crystal & case & method & bond length Cu-H [Å] & shortest bond length Cu-Cu [Å] & longest bond length Cu-Cu [Å] & bond length Cu-Si (to the adsorbate) [Å] \\
\hline
clean Cu(111) & surface Cu atom (bonded to H and 9 Cu, and to Si of the adsorbate; 0.1 Å above the adsorbate-free surface's top heavy atom; one of 2 alike) beside intact adsorbed SiH4, surface coverage 1.14 nm⁻² & r²SCAN+rVV10 & 1.61 & 2.51 & 2.57 & 2.36 \\